Simulation summary

Crystal; Case; Theory; Remark; ¹⁷O quadrupole coupling constant (C_Q) [MHz]
amorphous In-Ga oxide (In:Ga = 2:1); "O atom (bonded to 3 In and 1 Ga; 3.02 Å from the defect) at interstitial H (charge -1; as a hydroxyl; nearest metals In at 2.4 Å, In at 2.5 Å, In at 2.5 Å, In at 2.9 Å and Ga at 3.2 Å)"; LAK on r2SCAN geometries; "such values missed their lab check; a learned potential made the glass; it may ionize in a larger cell; metals trap two of the electrons, and in HSE06 such forms are almost never as stable as charge +1; includes a lasting rearrangement of the glass"; -2.38